First-principles data

Formula & Case & Method & Remark & Core-level Zn 2p binding-energy shift (relative to its element's mean in the defect-free film) [eV] \\
\hline
low-density amorphous InGaZnO$_4$ (5.53 g/cm³) & Zn atom (neighbours O at 1.97, 1.98, 2.16 and 2.33 Å; H at 1.68 Å; nearest metal Zn at 2.85 Å; 1.68 Å from the defect) at interstitial H (charge -1; as H on metal; nearest metals Zn at 1.7 Å, Zn at 1.9 Å, Zn at 2.1 Å, Ga at 2.7 Å and Zn at 2.7 Å) & HSE06 ΔSCF on r²SCAN geometries & not checked against measurements; a learned potential made the glass; usually not the lowest form at this charge; without the cell's charged background, about 0.2 eV higher per unit of positive charge & -0.31 \\